DFT results

## hydroxylated monoclinic HfO2(-111), with 2.3 terminal OH and 2.3 bridging OH per nm², recoil ejection of Hf from the surface, kick along the outward normal to the Hf atom, which has 6 Hf-O bonds to the surface and lies 2.28 Å below the highest atom, 1.31 nm² cell at 0 K
RPBE on r²SCAN geometries results
remark: not checked against measurements
energy required to fully detach neutral Hf without re-optimisation of any atomic positions: 22.16 eV

## initially bare MgO(100), with O replaced by 2 Cl at 0.7 per nm², recoil ejection of MgCl from the surface, kick along the outward normal to the entire MgCl group with the ligands it shares with neighbours, 4 Mg–O and 3 Cl–Mg surface bonds, Mg 2.45 Å beneath the top atom, cell area 1.41 nm², 0 K
RPBE on r²SCAN geometries results
remark: not checked against measurements
single-point removal energy of neutral MgCl with no geometry optimization: 8.84 eV

## adsorbate-free Pt(111), recoil ejection of Pt from the surface, Pt recoil launched 25° from the outward surface normal at a random unobstructed azimuth, the Pt being outermost with 9 Pt-Pt bonds to the surface, 0.80 nm² simulation cell, 0 K
RPBE on r²SCAN geometries results
remark: the same calculation in r2SCAN missed its lab check on differences between elements' cohesive energies
energy required to fully detach neutral Pt without re-optimisation of any atomic positions: 5.87 eV

## Si(100)-(2×1), with one H on each dimer atom, recoil ejection of H from the surface, kick 50° from the outward normal at a random open azimuth to the H atom, which has 1 H-Si bond to the surface and is outermost, 1.18 nm² cell at 0 K
HSE06 on r²SCAN geometries results
remark: the same calculation in r2SCAN missed its lab check on differences between elements' cohesive energies
energy required to fully detach neutral H without re-optimisation of any atomic positions: 3.49 eV

## initially bare Al(100), then modified (added F: 12.6 per nm²), recoil ejection of F from the surface, kick along the outward normal to the F atom, which has 2 F-Al bonds to the surface and is outermost, 1.27 nm² cell at 0 K
PBEsol on r²SCAN geometries results
remark: the same calculation in r2SCAN missed its lab check on differences between elements' cohesive energies
energy required to fully detach neutral F without re-optimisation of any atomic positions: 8.05 eV

## initially bare cubic TaN(100), then modified (N replaced by 3 F: 2.6 per nm²), recoil ejection of F from the surface, kick along the outward normal to the F atom, which has 1 F-Ta bond to the surface and is outermost, 0.77 nm² cell at 0 K
DFT (r2SCAN) results
remark: not checked against measurements; r2SCAN probably overstates the slab's magnetism
energy required to fully detach neutral F without re-optimisation of any atomic positions: 6.09 eV

## amorphous InGaZnO4 slab, bare before 6.0 HBr per nm² were added, recoil ejection of Br from the surface, primary knock-on atom Br in the topmost position, 1 Br–Zn bond to the slab, directed along the normal toward vacuum, 1.16 nm² cell, 0 K
DFT (r2SCAN) results
remark: not checked against measurements; a learned potential made the glass
energy required to fully detach neutral Br without re-optimisation of any atomic positions: 4.00 eV

## initially bare Ge(100), with buckled dimers (p(2×2)), then modified (added HCl: 0.8 per nm²), recoil ejection of H from the surface, kick along the outward normal to the H atom, which has 1 H-Ge bond to the surface and lies 0.52 Å below the highest atom, 1.28 nm² cell at 0 K
r²SCAN+rVV10 on r²SCAN geometries results
remark: the same calculation in r2SCAN missed its lab check on differences between elements' cohesive energies
energy required to fully detach neutral H without re-optimisation of any atomic positions: 3.15 eV

## pristine α-Al2O3(0001), recoil ejection of O from the surface, 50° off-normal (outward) kick at a random open azimuth on the O atom 0.14 Å under the highest atom, 3-fold O-Al bonded to the surface, 1.37 nm² surface cell at 0 K
PBEsol on r²SCAN geometries results
remark: not checked against measurements
energy required to fully detach neutral O without re-optimisation of any atomic positions: 9.47 eV

## TiN (100) (bare starting surface, added oxygen coverage 11.2 nm⁻²), recoil ejection of O from the surface, PKA: outermost O with 2 O–Ti bonds to the surface, direction: outward normal, cell: 0.71 nm², temperature: 0 K
PBEsol on r²SCAN geometries results
remark: not checked against measurements
energy required to fully detach neutral O without re-optimisation of any atomic positions: 8.96 eV

## β-Si3N4(10-10), initially bare, with 2 N replaced by 3 O at 3.0 per nm², recoil ejection of Si from the surface, kick along the outward normal to Si, 1 Si-N and 3 Si-O bonds to the surface, 1.04 Å below the highest atom, 1.32 nm² cell at 0 K
HSE06 on r²SCAN geometries results
remark: not checked against measurements
energy required to fully detach neutral Si without re-optimisation of any atomic positions: 18.59 eV

## initially adsorbate-free Cu(111) slab with H added at an areal density of 4.6 nm⁻², recoil ejection of CuH from the surface, whole CuH group kicked away from the surface along its normal, ligands shared with neighbours included, 9 Cu-Cu, 1 Cu-H and 2 H-Cu surface bonds, Cu 0.91 Å below the topmost atom, 0.66 nm² slab cell at 0 K
DFT (r2SCAN) results
remark: this method missed its lab check on differences between elements' cohesive energies
single-point removal energy of neutral CuH with no geometry optimization: 5.01 eV

## initially bare W(110), then modified (added O: 10.6 per nm²), recoil ejection of W from the surface, kick along the outward normal to the W atom, which has 10 W-W and 3 W-O bonds to the surface and lies 1.16 Å below the highest atom, 0.85 nm² cell at 0 K
r²SCAN+rVV10 on r²SCAN geometries results
remark: the same calculation in r2SCAN missed its lab check on differences between elements' cohesive energies; the free atom's calculated spin isn't the real one's
energy required to fully detach neutral W without re-optimisation of any atomic positions: 13.04 eV

## (10-10) surface of AlN with one OH bonded to each surface Al and one H bonded to each surface N, recoil ejection of Al from the surface, primary knock-on atom Al, 3.09 Å deeper than the outermost atom, 4 Al–N bonds to the slab, directed along the normal toward vacuum, 0.93 nm² cell, 0 K
r²SCAN+rVV10 on r²SCAN geometries results
remark: not checked against measurements
energy required to fully detach neutral Al without re-optimisation of any atomic positions: 14.11 eV

## bare rutile-type SnO2(110), recoil ejection of O from the surface, 1.29 nm² cell at 0 K, topmost O with 2 O-Sn bonds to the surface, kick at 50° from the outward normal and a random open azimuth
PBEsol on r²SCAN geometries results
remark: not checked against measurements; not converged with the k-mesh
energy required to fully detach neutral O without re-optimisation of any atomic positions: 5.63 eV

## fluorinated anatase TiO2(001), with 4.7 terminal F per nm², recoil ejection of O from the surface, primary knock-on atom O, 1.90 Å deeper than the outermost atom, 3 O–Ti bonds to the slab, directed along the normal toward vacuum, 1.28 nm² cell, 0 K
PBEsol on r²SCAN geometries results
remark: not checked against measurements
energy required to fully detach neutral O without re-optimisation of any atomic positions: 8.94 eV

## initially adsorbate-free Mo(110) slab with H added at an areal density of 14.3 nm⁻², recoil ejection of MoH from the surface, whole MoH group kicked away from the surface along its normal, ligands shared with neighbours included, 10 Mo-Mo, 2 Mo-H and 2 H-Mo surface bonds, Mo 1.08 Å below the topmost atom, 0.84 nm² slab cell at 0 K
RPBE on r²SCAN geometries results
remark: the same calculation in r2SCAN missed its lab check on differences between elements' cohesive energies
single-point removal energy of neutral MoH with no geometry optimization: 7.85 eV

## bare (110)-oriented InP surface, recoil ejection of P from the surface, 25° off-normal (outward) kick at a random open azimuth on the P atom 0.01 Å under the highest atom, 3-fold P-In bonded to the surface, 1.47 nm² surface cell at 0 K
HSE06 on r²SCAN geometries results
remark: not checked against measurements
energy required to fully detach neutral P without re-optimisation of any atomic positions: 5.44 eV

## Si0.5Ge0.5(100)-(2×1), with one H on each dimer atom, then modified (added O: 19.6 per nm²), recoil ejection of OH from the surface, kick along the outward normal to the group OH as a whole, which has 1 O-Si bond to the surface and whose O lies 1.43 Å below the highest atom, 1.22 nm² cell at 0 K
DFT (r2SCAN) results
remark: not checked against measurements
single-point removal energy of neutral OH with no geometry optimization: 5.87 eV